Computed values

compound & space group & method & result \\
\hline
Hf3TaN & Pmn21 & r²SCAN & D(EF) with spin-orbit interaction 0.59 per eV per atom; binding energy per atom relative to free atoms (SOC included) 6.83 eV per atom \\
Bi2Y3Sb & No. 164 & r2SCAN+rVV10 & D(EF) with spin-orbit interaction 0.14 per eV per atom \\
Sr12Ga6Sn & Im-3 & r²SCAN & D(EF) with spin-orbit interaction 0.61 per eV per atom \\
PdHoLaTe3 & No. 11 & r2SCAN+rVV10 & D(EF) with spin-orbit interaction 0.04 per eV per atom \\
CrPdPt4 & Pmmm & r²SCAN & D(EF) with spin-orbit interaction 1.27 per eV per atom \\
Ir3Rh4Mn2 & No. 12 & r²SCAN & D(EF) with spin-orbit interaction 0.93 per eV per atom; binding energy per atom relative to free atoms (SOC included) 5.40 eV per atom \\
IrLa & No. 194 & r²SCAN & D(EF) with spin-orbit interaction 0.32 per eV per atom; binding energy per atom relative to free atoms (SOC included) 5.88 eV per atom \\
Pt12MnY3 & No. 123 & r²SCAN & D(EF) with spin-orbit interaction 0.78 per eV per atom; binding energy per atom relative to free atoms (SOC included) 5.69 eV per atom \\
Zn2Au3 & No. 43 & r²SCAN & D(EF) with spin-orbit interaction 0.22 per eV per atom \\
GaPo & No. 187 & r2SCAN+rVV10 & D(EF) with spin-orbit interaction 0.019 per eV per atom \\
Pt6HfY & No. 123 & r²SCAN & D(EF) with spin-orbit interaction 0.43 per eV per atom; binding energy per atom relative to free atoms (SOC included) 6.21 eV per atom \\
Ru5Ta2B2P & No. 127 & r²SCAN & D(EF) with spin-orbit interaction 0.24 per eV per atom; binding energy per atom relative to free atoms (SOC included) 6.75 eV per atom \\
BiBa4Br3 & No. 65 & r2SCAN+rVV10 & D(EF) with spin-orbit interaction 0.49 per eV per atom \\
MgCuSn2As4 & I-4 & r2SCAN+rVV10 & D(EF) with spin-orbit interaction 0.43 per eV per atom \\
MoW3 & No. 8 & r²SCAN & D(EF) with spin-orbit interaction 0.39 per eV per atom \\
SnIr2P & No. 14 & r²SCAN & D(EF) with spin-orbit interaction 0.03 per eV per atom \\
Np2RhRbS4 & No. 63 & r²SCAN & D(EF) with spin-orbit interaction 0.37 per eV per atom \\
AgPd4Te & No. 11 & r²SCAN & D(EF) with spin-orbit interaction 0.46 per eV per atom \\
ReCaKH9 & No. 62 & r²SCAN & D(EF) with spin-orbit interaction 0.12 per eV per atom \\
TiHf & No. 63 & r²SCAN & D(EF) with spin-orbit interaction 0.89 per eV per atom; binding energy per atom relative to free atoms (SOC included) 5.32 eV per atom \\
ZnIr2Sr2 & No. 71 & r²SCAN & D(EF) with spin-orbit interaction 0.51 per eV per atom \\
PtMo6Ge & No. 200 & r²SCAN & D(EF) with spin-orbit interaction 0.43 per eV per atom \\
SnCu2Pd9 & No. 123 & r²SCAN & D(EF) with spin-orbit interaction 0.84 per eV per atom \\
cubic double perovskite strontium chromium rhenium oxide & - & r2SCAN+U & D(EF) with spin-orbit interaction 0.27 per eV per atom \\